ScInBiO$_2$ (I4mm) (+1.2% (001) biaxial strain) was studied in r²SCAN, where its cell volume per atom equals 18.6 Å^3/atom.

CuLa$_2$N$_2$ (I4/mmm) was studied in SOGGA, where its cell volume per atom equals 16.7 Å^3/atom.

MgTaCo2 (P4/mmm) (+1.6% biaxial strain in the (001) plane) was studied in r2SCAN+rVV10, where its cell volume per atom equals 14.5 Å^3/atom.

Within optB88-vdW, LaIr (R-3m) is found to have a cell volume per atom of 29.1 Å^3/atom.